At the LAK on r2SCAN geometries level, an In atom (bonded to 4 O; to 5 O without the defect; 2.44 Å from the defect) at an O vacancy holding one H (charge +1; as H on metal; the missing O was bonded to 3 In and 1 Zn; nearest metals Zn at 1.9 Å, In at 2.0 Å, In at 2.4 Å, In at 2.4 Å and Ga at 3.5 Å) in InGaZnO4 (amorphous) (remark: such values missed their lab check, which had only other elements; a learned potential made the glass) shows a ¹¹⁵In quadrupolar coupling constant C_Q of 333 MHz.